Computed values

DFT-HSE06 gives BeCdGe2P4 (I-4, no. 82) an average volume per atom of 19.9 Å³/atom. Boltzmann equation in r2SCAN predicts that In2GeTe (I-42d) has a Wigner coherence term as a fraction of the total lattice thermal conductivity at room temperature (r2SCAN, Boltzmann transport) of 2.00 %, a r2SCAN Boltzmann-transport lattice thermal conductivity anisotropy (highest/lowest direction) at room temperature of 1.11, a 300 K lattice thermal conductivity (LTC) in the lowest-κ direction from r2SCAN Boltzmann transport calculations of 5.15 W/mK, an average phonon broadening relative to mode frequency at room temperature from the BTE with the r2SCAN functional of 1.00 % and a direction-averaged lattice contribution to the thermal conductivity at room temperature from Boltzmann transport theory at the r2SCAN level of 5.51 W/mK. r2SCAN+rVV10 predicts that Bi2In3S7 (Cmc21, no. 36) has a formation energy per atom of -0.52 eV atom⁻¹. Eliashberg theory (on r2SCAN's linear response, with PBEsol's spin-orbit correction) predicts that ThHfN2 (R-3m, no. 166) has a Sommerfeld constant from r2SCAN with any spin-orbit coupling correction included of 3.03 mJ/(mol K²), a superconducting transition temperature from anisotropic Eliashberg theory in r2SCAN, including any correction for spin-orbit coupling of 0.0 K, an electron-phonon coupling constant of 0.286, an isotropic Eliashberg Tc (r2SCAN, SOC-corrected where applicable) of 0.0 K, a λ⟨ω²⟩ (r2SCAN, with any SOC correction) of 479 meV² and an ω_log of 29.5 meV. DFT-r2SCAN predicts that Cu4HfSe4 (I-42m, no. 121) has a net magnetic moment μ of 0.00 μB/atom. DFT-r2SCAN predicts that the (411) surface of Nb5AlSn2 (I4/mcm) has a surface energy γ of 1.99 J/m2. r2SCAN+U gives CrTiSbO6 (P-421m, no. 113) a maximum magnetic moment on an individual atom of 2.41 μ_B, a volume magnetization μ0M of 0.00 T and an E(lowest non-FM order) − E(FM) of -12 meV per magnetic atom. DFT-r2SCAN predicts that Pr12Ni6Sb (Im-3) (remark: 4f moments left out) has a net magnetic moment μ of 0.00 μB/atom. DFT-r2SCAN predicts that the SnS2O6F2(100) surface (P21/c, no. 14) has a surface energy γ of 0.11 J/m2. DFT-HSE06 gives V8O (C2/m, no. 12) a theoretical band gap of 0.00 eV. r2SCAN+rVV10 predicts that Ba4SnAs4 (P42/nmc, no. 137) has an average volume per atom of 35.0 Å³/atom. DFT-r2SCAN predicts that Sc2CuSi3 (Fmmm, no. 69) has a theoretical band gap of 0.00 eV. DFT-r2SCAN predicts that Li4Nb2O5 (Cmmm, no. 65) has an average volume per atom of 9.9 Å³/atom. ensemble Monte Carlo (on r2SCAN's valleys corrected by HSE06) gives LiBeAs (P4/nmm) an electron drift velocity under an applied field of 100 kV/cm of 1.50 10⁷ cm/s. DFT-PBEsol predicts that ZrPtSn (F-43m, no. 216) (temperature: 300) has a κ_lat,c (300 K, BTE, PBEsol) of 16.88 W/mK. DFT-r2SCAN predicts that PrPd2O4 (I41/a, no. 88) (remark: 4f levels left out) has a theoretical band gap of 0.00 eV.